Crystal & Space group & Case & Method & Remark & Result \\
\hline
monoclinic ZnMgSSe & Pm & +1.6% (001) biaxial strain, out-of-plane dimension fixed & DFT (r2SCAN) & - & strain energy per atom 4.919 meV/atom; direction-averaged in-plane stress σ_ip (positive for tension) 2.153 GPa \\
orthorhombic LaTiO3 & Pnma & +4.5% shear strain between [010] and [001] & MACE-MPA-0 (machine-learned potential) & - & strain energy per atom 5.064 meV/atom; shear stress 2.875 GPa \\
MgHf2Ni9 & P4/mmm & +2.4% biaxial strain in the (001) plane, other dimensions held & PET-OMat-S (machine-learned potential) & - & strain energy per atom 15.41 meV/atom; direction-averaged in-plane stress σ_ip (positive for tension) 7.750 GPa \\
monoclinic Fe5VS8 & Pm & under biaxial strain of -1.6% in the (001) plane & CHGNet 0.3.0 (machine-learned potential) & - & strain energy per atom 1.901 meV/atom; direction-averaged in-plane stress σ_ip (positive for tension) -1.197 GPa \\
CdHg2ZnTe4 & I-4 & -1.6% biaxial strain in the (001) plane & Stillinger-Weber (force field) & - & strain energy per atom 2.972 meV/atom; direction-averaged in-plane stress σ_ip (positive for tension) -0.923 GPa \\
trigonal VZrN2 & P3m1 & under biaxial strain of +2% in the (0001) plane & DFT (r2SCAN) & doubtful & strain energy per atom 11.07 meV/atom \\
hexagonal GaTlSSe & P6_3mc & under uniaxial strain of +2.4% in the [11-20] direction & r2SCAN+D3(BJ) & - & strain energy per atom 2.911 meV/atom; uniaxial tensile stress (negative in compression) 1.559 GPa \\
monoclinic Ag2Rb5KBr4 & C2/m & under uniaxial strain of -2.25% in the [100] direction & MACE-MPA-0 (machine-learned potential) & - & strain energy per atom 0.676 meV/atom; uniaxial tensile stress (negative in compression) -0.213 GPa \\
tetragonal Al2Ga3As5 & I-4m2 & under uniaxial strain of +1.5% in the [100] direction & GFN1-xTB (tight binding) & - & strain energy per atom 1.171 meV/atom; uniaxial tensile stress (negative in compression) 1.069 GPa \\
orthorhombic PdAg2O2 & Immm & under biaxial strain of -1% in the (010) plane & DFT-PBEsol & - & strain energy per atom 1.362 meV/atom; direction-averaged in-plane stress σ_ip (positive for tension) -1.519 GPa \\
tetragonal Bi2O2Te & I4/mmm & +2.4% (100) biaxial strain, out-of-plane dimension fixed & PET-OMAD-S (machine-learned potential) & - & strain energy per atom 11.56 meV/atom; direction-averaged in-plane stress σ_ip (positive for tension) 3.589 GPa \\
orthorhombic InSb & Cmcm & under biaxial strain of +2% in the (100) plane & DFT (r2SCAN) & doubtful & strain energy per atom 5.672 meV/atom \\
monoclinic TaLaBa2O6 & P2_1/c & under biaxial strain of -1.2% in the (010) plane & PET-MAD-S 1.6 (machine-learned potential) & - & strain energy per atom 3.009 meV/atom; direction-averaged in-plane stress σ_ip (positive for tension) -2.553 GPa \\
orthorhombic inverse perovskite Ca3SiO & Pnma & uniaxial strain ∥ [100]: -2.25%, transverse dimensions constant & MACE-MPA-0 (machine-learned potential) & - & strain energy per atom 4.232 meV/atom; uniaxial tensile stress (negative in compression) -2.832 GPa \\
tetragonal MgPb3S4 & P4/mmm & under biaxial strain of +1% in the (001) plane & DFT-PBEsol & - & strain energy per atom 2.234 meV/atom; direction-averaged in-plane stress σ_ip (positive for tension) 1.479 GPa \\
triclinic C16H4Cl4N4 & P-1 & under biaxial strain of +0.5% in the (001) plane & rVV10 & - & strain energy per atom 0.034 meV/atom; direction-averaged in-plane stress σ_ip (positive for tension) 0.091 GPa \\
PdTe & Fm-3m & +1.5% biaxial strain in the (001) plane, other dimensions held & PET-OMat-S (machine-learned potential) & - & strain energy per atom 6.483 meV/atom; direction-averaged in-plane stress σ_ip (positive for tension) 2.851 GPa \\
α-Cu4Ti & - & +4.5% (001) biaxial strain, out-of-plane dimension fixed & EAM (force field) & - & strain energy per atom 23.49 meV/atom; direction-averaged in-plane stress σ_ip (positive for tension) 6.262 GPa \\
trigonal SiSn & P-3m1 & under uniaxial strain of -1% in the [11-20] direction & GFN1-xTB (tight binding) & - & strain energy per atom 0.454 meV/atom; uniaxial tensile stress (negative in compression) -0.592 GPa \\
trigonal Ga3In5Se8 & P3m1 & under uniaxial strain of +2% in the [11-20] direction & MACE-MPA-0+D3(BJ) (machine-learned potential) & - & strain energy per atom 2.079 meV/atom; uniaxial tensile stress (negative in compression) 1.159 GPa \\
Ga3Al3P4N2 & P3m1 & -3.6% biaxial strain in the (11-20) plane & r2SCAN+D4 & - & strain energy per atom 34.17 meV/atom; direction-averaged in-plane stress σ_ip (positive for tension) -9.333 GPa \\
monoclinic GaAuNa2F6 & C2/m & under biaxial strain of +0.5% in the (100) plane & DFT (r2SCAN) & - & strain energy per atom -0.076 meV/atom; direction-averaged in-plane stress σ_ip (positive for tension) 0.272 GPa \\
W4Mo3 & R-3m & +2.4% biaxial strain in the (0001) plane, other dimensions held & PET-MAD-S 1.6 (machine-learned potential) & - & strain energy per atom 27.89 meV/atom; direction-averaged in-plane stress σ_ip (positive for tension) 11.21 GPa \\
Fe5CoNi2 & I4/mmm & +2% biaxial strain in the (001) plane, other dimensions held & DFT-PBEsol & doubtful & strain energy per atom 10.99 meV/atom \\